Ba4Mg4As3PO2 (Amm2) by LDA (remark: doubtful: it includes the strain energy of another functional's geometry) => enthalpy of mixing ΔH_mix from the I4/mmm end members Ba2Mg2As2O and Ba2Mg2P2O 1.836 meV per atom